Compound; Case; Method; Remark; Chemisorption or physisorption energy (negative if bound) [eV]
CH3CH(CH3)OH adsorbed on Mo(110) precovered with 1.1 PhMe per nm²; surface cell area 1.75 nm²; rev-vdW-DF2; this method missed its lab check on clean surfaces; -0.91
Rh(hfac)(CO)2 adsorbed on Rh(211) precovered with 5.6 CO per nm²; 1.78 nm² cell, hfac: hexafluoroacetylacetonate; optB88-vdW//rev-vdW-DF2; the same calculation in rev-vdW-DF2 missed its lab check on clean surfaces; -2.55
AlCl3 adsorbed on Al-terminated θ-CuAl2(001) precovered with 2.2 Me-amd per nm²; 1.83 nm² cell, Me-amd: N,N'-dimethylacetamidinate; rev-vdW-DF2; "this method missed its lab check on clean surfaces; the layer has a lower arrangement that the search missed"; -2.25
N2H4* on Ir(111) at an acac precoverage of 1.9 nm⁻²; 1.61 nm² cell, acac: acetylacetonate; optB88-vdW//rev-vdW-DF2; the same calculation in rev-vdW-DF2 missed its lab check on clean surfaces; -1.61
H2O adsorbed on Ru(0001) precovered with 2.9 tmm per nm²; 1.02 nm² cell, tmm: trimethylenemethane; r2SCAN+rVV10//rev-vdW-DF2; the same calculation in rev-vdW-DF2 missed its lab check on clean surfaces; -0.21